DFT results

BaCaMg₄Au₆ [I4/mmm, tetragonal] by GGA-PBEsol → DOS within ~0.4 eV of E_F 0.404 states/eV per atom, highest Γ-point phonon frequency of the simulation cell 247.9 cm⁻¹, mixing energy relative to CaMg₂Au₃ and BaMg₂Au₃ in the P4/mmm structure 26.63 meV per atom
MgLu₂Ge₂ [P4/mbm, tetragonal], indium replacing germanium (InGe), on 1 of 12 sublattice sites by r²SCAN → DOS within ~0.4 eV of E_F 0.298 states/eV per atom